Computed values

[RPBE//r2SCAN+rVV10] clean p(2×2)-reconstructed Si(100) surface with asymmetric (buckled) dimers after uptake of 1.7 HBr/nm², A = 1.18 nm² per surface cell (remark: r2SCAN+rVV10 missed its lab check on level shifts): vacuum level offset between the modified and unmodified surfaces (modified minus unmodified), referenced to the bulk-like region of the slab = 0.14 eV
[PBEsol on rescaled r2SCAN geometries (VASP)] SiC (F-43m), Ga on Si's site at the intrinsic stacking fault on (111), charge -1, relative to its site in the bulk on the polar fault's lower-energy side (remark: not checked against measurements; uncertain by about 0.01 eV from the potential step across the fault): relative energy of the site with local hexagonal stacking 0.3 Å from the fault midplane on the cation-face side = 0.082 eV, relative energy of the site in a hexagonally stacked layer 2.2 Å from the fault centre towards the anion-terminated face = -0.028 eV
[r2SCAN+rVV10 on rev-vdW-DF2 geometries] (-111) face of bare monoclinic HfO2, ordered monolayer of the carboxylic acid C13H26O2 (R-COOH → RCOO* + H*, R = dodecyl, H* on a surface anion) (remark: not checked against measurements; a small difference, which magnifies errors): reaction energy ΔEr per molecule inserted into the monolayer (from 2.29 to 4.58 molecules/nm², negative if downhill) = -2.7 eV
[PBEsol + dilute-defect thermodynamics with r2SCAN vibrations] Ni2Al3 (P-3m1, no. 164), Ni antisite on the Al site (Ni_Al), 2-fold Wyckoff position with site symmetry 3m. (remark: not checked against measurements): log₁₀ of the thermal-equilibrium defect concentration per lattice site at 400 °C at exact stoichiometry = -17.5, log10 ceq (per lattice site) at 400 °C, Al-rich by 0.2 at.% = -19.1, log10 ceq (per lattice site) at 400 °C, Ni-rich by 0.2 at.% = -15.1